First-principles data

r2SCANh gives Zn7Be24PtTe32 [P-42m] a ΔE_f of -0.48 eV per atom. HSE06 gives Cu2SiO3 [P6/mmm] a theoretical band-gap energy of 3.39 eV. r2SCAN+rVV10 predicts that NaIr2ZnGe2 [P4/nmm] has a magnetic moment of 0.00 μB per atom. r2SCAN+U predicts that W2O3(PO4)2 [P2_1/c] has a V/N of 12.8 Å^3/atom. r2SCAN+U+rVV10 predicts that Cr3Ge2O7Cl3 [R3m] has a ΔE_f of -1.84 eV per atom. r2SCAN+rVV10 gives Al4PS3Cl3 [R-3m] a ΔE_f of -1.26 eV per atom. r2SCAN+rVV10 predicts that Ag3SbSe2S2 [C2] has a magnetic moment of 0.00 μB per atom. r2SCAN gives Zr5Hg4C2N2 [P3m1] a calculated density of 10.09 g/cm³, an energy relative to competing phases of 65 meV atom⁻¹, an atomization energy per atom of 5.18 eV per atom and a N(E_F) of 0.31 per eV per atom.